DFT results

| compound | space group | case | theory | result | measured |
|---|---|---|---|---|---|
| GeSi6C | Pm | +3% biaxial strain in the (010) plane | GFN1-xTB (tight binding) | volume 20.1 Å³ per atom | - |
| PbS | - | sheet | GGA-PBE | effective mass of electrons 0.16 m₀ | - |
| α-BiI | C2/m | - | rev-vdW-DF2 | unit-cell parameter a 14.54 angstrom; unit-cell edge length b 4.402 angstrom; lattice constant c 20.13 angstrom; density ρ 6.937 g/cc; average nearest-neighbor distance 3.100 angstrom; interaxial angle β in the conventional cell 92.76 deg | - |
| Ba3Zr3In2C2 | P-4m2 | - | rev-vdW-DF2 | E_form 0.09 eV per atom | - |
| tetragonal BaTiO3 | P4mm | +1% uniaxial strain along [001] | GGA-PBEsol | mean strain normal to the load axis -0.214 % | - |
| Na2CoRe2O8 | P-1 | - | PBE+U | computed lowest unoccupied minus highest occupied band energy on the Brillouin-zone sampling grid (can exceed the band gap, 0 if smaller than 0.1 eV) 0.18 eV | - |
| TiSSe | - | sheet, +2.4% biaxial strain in its plane | BLYP | ΔE vs. the undeformed cell 10.24 meV per atom; average in-plane stress σ2D (+ tensile, − compressive) 1.781 N/m | - |
| NaZn2Al2 | I4/mmm | - | DFT-LDA | volume 18.1 Å³ per atom | - |
| AlN | - | -2.4% biaxial strain in the (0001) plane, other dimensions held | GW (G0W0 from LDA) | computed E_gap 6.69 eV | unstrained AlN (wurtzite, P63mc): band gap 6.2 eV (298 K) |
| Si15C | Amm2 | - | GFN1-xTB (tight binding) | bulk modulus B0 89 GPa | - |
| SnWO5 | Pmm2 | - | GGA-PBEsol | volume 12.8 Å³ per atom | - |
| PbSnSSe | P4/mmm | +2% uniaxial strain along [110], other dimensions held | GGA-PBE | ΔE vs. the undeformed cell 3.821 meV per atom; applied uniaxial stress (σ > 0 for tension) 2.171 GPa | - |